At the EV93 level, a (100)-oriented film of AlN₃Sc₂ (parent-cubic {211} orientation, thickness of about 11 Å, with replacement of the outermost scandium by indium) shows a theoretical energy band gap of 0.00 eV.
At the HSE06 level, B_{C} in stannous oxalate (SnC₂O₄) (space group C2/c, monoclinic) (1 out of 12) shows a theoretical largest E_g near the Fermi energy of 3.192 eV and a theoretical gap between the highest occupied and lowest unoccupied levels of 0.000 eV.